Calculated properties

[r2SCAN with spin–orbit coupling] C3H4AgN3 (#33), n-type carriers: highest power factor normalised by the relaxation time at 300 K = 13 ×10¹⁰ W/(m K² s), highest power factor normalised by the relaxation time at 600 K = 27 ×10¹⁰ W/(m K² s), highest power factor normalised by the relaxation time at 900 K = 34 ×10¹⁰ W/(m K² s)
[r2SCAN+rVV10] anticotunnite caesium sulphide, at 300 K: lattice contribution to the thermal conductivity along a within one grain of size 100 nm = 0.40 W/m·K, b-axis lattice thermal conductivity of a single 100 nm grain = 0.49 W/m·K, intragranular κ_lat along the c axis (grain size 100 nm) = 0.49 W/m·K
[PBEsol with spin–orbit coupling] NbRhTa4 (#65): Drude plasma energy = 4.9 eV, Fermi-surface rms of the electron group velocity = 0.54 ×10⁶ m/s, logarithmic average phonon frequency ω_log = 17 meV, coupling-weighted RMS phonon energy = 19 meV, product λ⟨ω²⟩ of electron-phonon coupling strength and mean-square phonon energy = 91 meV², phonon energy at which the cumulative electron-phonon coupling λ(ω) reaches half its total = 18 meV
[HSE06 with spin–orbit coupling] LaH3 (Fm-3m): ratio of electrical conductivity to relaxation time at 300 K without doping = 0.035 ×10¹⁸ per Ω m s, ratio of electrical conductivity to relaxation time at 600 K without doping = 0.73 ×10¹⁸ per Ω m s, ratio of electrical conductivity to relaxation time at 900 K without doping = 2.6 ×10¹⁸ per Ω m s
[r2SCAN with spin–orbit coupling] sulvanite Cu3NbTe4 (P-43m), holes (remark: The undoped crystal's own electrons and holes change the coefficient by 10 μV/K or more up to 10¹⁸ per cm³ at 900 K, and the second set's often at heavier doping and lower temperature too. Those values hang on the gap, and on giving electrons and holes the same relaxation time. r2SCAN usually makes a gap too narrow. HSE06 gives these bands a gap of 1.41 eV): Seebeck coefficient at 300 K and a carrier concentration of 1e+18 cm⁻³ = 455 uV/K, Seebeck coefficient at 300 K and a carrier concentration of 1e+19 cm⁻³ = 262 uV/K, Seebeck coefficient at 300 K and a carrier concentration of 1e+20 cm⁻³ = 104 uV/K, Seebeck coefficient at 300 K and a carrier concentration of 1e+21 cm⁻³ = 42 uV/K
[r2SCAN] BeS5Zn4 (#119): average linear thermal expansion coefficient at 200 K = 5.7 10⁻⁶/K, average linear thermal expansion coefficient at 300 K = 7.2 10⁻⁶/K, average linear thermal expansion coefficient at 400 K = 7.8 10⁻⁶/K, average linear thermal expansion coefficient at 500 K = 8.2 10⁻⁶/K, average linear thermal expansion coefficient at 700 K = 8.5 10⁻⁶/K, average linear thermal expansion coefficient at 1000 K = 8.7 10⁻⁶/K
[r2SCAN] ZrSi2-type hafnium disilicide: mean Hf on-site force constant = 227 N/m, mean Si on-site force constant = 159 N/m
[r2SCAN] LiNbO3-type zinc metatitanate (#161), at 600 K: lattice heat conductivity = 3.0 W/m·K, isotopically pure lattice thermal conductivity = 3.0 W/m·K, lattice thermal conductivity including grain-boundary scattering (100 nm grains) = 2.5 W/m·K, lattice component of thermal diffusivity = 0.79 mm²/s, constant-volume volumetric heat capacity ρc_v = 3.75 MJ/(m³ K), C_v-weighted anharmonic phonon linewidth as % of frequency = 7.5
[r2SCAN] Mg15ZnO16 (P4/mmm): 1D u_rms(Mg) at 298 K = 0.063 Å, 1D u_rms(Zn) at 298 K = 0.066 Å, 1D u_rms(O) at 298 K = 0.063 Å
[r2SCAN] MgGaCrS4 (Imma): closest Cr–S contact distance = 2.42 Å, closest Mg–S contact distance = 2.42 Å, closest Ga–S contact distance = 2.45 Å
[r2SCAN] Mg2O14Sb3Y3 (#166) (remark: has imaginary modes): electronic dielectric constant = 3.77, n = 1.94, refractive index anisotropy (Δn) = 0.001, sub-gap reflectivity R = 0.102, α_el = 30.5 Å³ per formula unit, highest infrared-active longitudinal optical mode frequency = 793 cm-1
[HSE06] BiF6O2 (#2): electronic dielectric constant = 2.72, n = 1.65, refractive index anisotropy (Δn) = 0.301, sub-gap reflectivity R = 0.060, α_el = 10.5 Å³ per formula unit